First-principles data

[PBEsol on rescaled r2SCAN geometries] Pt₂Si in I4/mmm, #139, isolated 1.29 nm thick (001) slab, 9 atomic planes thick, silicon outermost on each side (remark: not checked against measurements): excess energy over the bulk crystal (0 K, surplus atoms referred to diamond Si) = 0.170 eV/atom, excess energy per nominal surface area (0 K, surplus atoms referred to diamond Si) = 1.14 J/m²
[PBEsol on rescaled r2SCAN geometries] RhAl in Pm3̄m, #221, isolated 0.43 nm thick (111) slab, 5 atomic planes thick, aluminum outermost on each side (remark: not checked against measurements): excess energy over the bulk crystal (0 K, surplus atoms referred to Al metal) = 0.686 eV/atom, excess energy per nominal surface area (0 K, surplus atoms referred to Al metal) = 1.79 J/m²
[PBEsol on rescaled r2SCAN geometries] Nb₃Al in Pm3̄n, #223, freestanding nanowire (growth direction [110], diameter 0.46 nm), 7 atoms/cell, cell formula Al₂Nb₅ (remark: not checked against measurements): excess energy over the bulk crystal (0 K, surplus atoms referred to Al metal) = 2.385 eV/atom, excess energy per nominal surface area (0 K, surplus atoms referred to Al metal) = 2.55 J/m²
[RPBE on rescaled r2SCAN geometries] Os2Al3 in I4/mmm, free-standing 0.44 nm diameter [110] nanowire, 5 atoms per repeat, as Al3Os2 (remark: not checked against measurements; partly reconstructed from the ideal cut): excess energy over the bulk crystal (0 K) = 1.712 eV/atom, excess energy per nominal surface area (0 K) = 2.18 J/m²
[r²SCAN] Mo3Al in Pm-3n, free-standing 0.61 nm thick (110) film, 7 atomic layers, both faces Mo-terminated and cut 0.87 Å above the next Al layer (remark: not checked against measurements; magnetic here, unlike the bulk, perhaps spuriously): excess energy over the bulk crystal (0 K, surplus atoms referred to Al metal) = 0.842 eV/atom, excess energy per nominal surface area (0 K, surplus atoms referred to Al metal) = 2.73 J/m²
[RPBE on rescaled r2SCAN geometries] PdSi in Pnma, #62, freestanding nanowire (growth direction [010], diameter 0.57 nm), 6 atoms/cell, cell formula Pd₃Si₃ (remark: not checked against measurements): excess energy over the bulk crystal (0 K) = 0.858 eV/atom, excess energy per nominal surface area (0 K) = 1.30 J/m²
[RPBE on rescaled r2SCAN geometries] Al3Zr in I4/mmm, free-standing 0.44 nm thick (101) film, D023 structure, 9 atomic layers, both faces Al-terminated and cut 0.49 Å above the next Al layer (remark: not checked against measurements; the relaxation wasn't fully converged): excess energy over the bulk crystal (0 K, surplus atoms referred to Al metal) = 0.783 eV/atom, excess energy per nominal surface area (0 K, surplus atoms referred to Al metal) = 1.56 J/m²